rhombohedral Li₂Mg₄CoAu(112̄0) surface in R3̄m, thickness t = 9.0 Å by WC (remark: doubtful: it includes the strain energy of another functional's geometry) -> specific surface energy 1.14 J/m²
fluorite-type scandium dihydride(110) surface in Fm3̄m, thickness t = 10.0 Å by PET-OMAD-S (machine-learned potential) -> specific surface energy 1.33 J/m²
monoclinic CoNiAl₂(100) surface in P2₁, thickness t = 13.8 Å by DFT (LDA) (remark: doubtful: it includes the strain energy of another functional's geometry) -> specific surface energy 2.27 J/m²
wurtzite magnesium selenide(112̄0) surface in P6₃mc, thickness t = 4.2 Å by r²SCAN+D3(BJ) (remark: doubtful: it includes the strain energy of another functional's geometry) -> specific surface energy 0.55 J/m²
rock-salt lead(II) telluride(001) surface, thickness t = 12.9 Å by SCAN (remark: doubtful: it includes the strain energy of another functional's geometry) -> specific surface energy 0.20 J/m²
trigonal HfZrTiN₃(112̄0) surface in P3m1, thickness t = 9.4 Å by SevenNet-0 (machine-learned potential) -> specific surface energy 2.23 J/m²
tetragonal MnFe₂Co(110) surface in P4mm, thickness t = 8.0 Å by PET-OMat-S (machine-learned potential) -> specific surface energy 2.43 J/m²
ZrO2 in P42/nmc, (100) surface, 5.4 Å film by DFT (LDA) -> specific surface energy 2.04 J/m²; vs experiment: ZrO2 (tetragonal, P42/nmc): mean surface energy = 0.9 J/m² (nanostructure, surface enthalpy, nanocrystalline samples, area from XRD crystallite size, oxide melt solution calorimetry)
rhombohedral Zn₅SeTe₄(112̄0) surface in R3m, thickness t = 6.4 Å by PET-MAD-S 1.6 (machine-learned potential) -> specific surface energy 0.37 J/m²
L12 Ag₃In(111) surface, thickness t = 7.2 Å by DFT-PBEsol -> specific surface energy 0.83 J/m²
orthorhombic NiGe in Pnma, (010) surface, 7.0 Å film by PET-OMat-S (machine-learned potential) -> specific surface energy 1.36 J/m²
cubic boron arsenide(110) surface, thickness t = 15.2 Å by LAK (remark: doubtful: it includes the strain energy of another functional's geometry) -> specific surface energy 1.60 J/m²